First-principles data

## BaMgSiH [P4/nmm]
linear response in PBEsol results
electron-phonon coupling parameter λ_el-ph: 0.48

## HgSb₂ [P3̄m1]
linear response in PBEsol results
electron-phonon coupling parameter λ_el-ph: 0.71

## cubic TaC
linear response in r2SCAN results
electron-phonon coupling parameter λ_el-ph: 0.96
measured: electron–phonon coupling constant = 0.62

## Mg2Tl [P-62m]
linear response in PBEsol results
electron-phonon coupling parameter λ_el-ph: 0.52